Simulation summary

We ran GGA-PBEsol on BaAl$_{4}$(100) (I4/mmm) (11.3 Å film) (remark: doubtful) and found that its average DOS within approximately ±0.2 eV of the Fermi level is 0.436 states/eV per atom.

We ran HSEsol on a sheet of 1T-SnSe2 (P-3m1) (4 layers) and found that its calculated band-gap energy is 1.18 eV. In experiments on bulk SnSe2 (P-3m1), the band gap is 1.0 eV.

When the point defect Ga$_{C}$ (site 1 of 2) in SnC$_{3}$O$_{8}$ (C2) (1 in 6) is calculated with GGA-PBEsol, the lattice parameter along the a axis is 6.093 Å, the b lattice parameter is 6.304 Å, the unit-cell parameter c is 6.426 Å, the mean dopant–neighbour distance over the 4 closest atoms is 1.888 Å and the relative change in mean atomic volume is 7.507 %.

When the (010) surface of MnCoP (Pnma) (3.4 Å film) is calculated with GGA-PBEsol, the workfunction is 4.63 eV.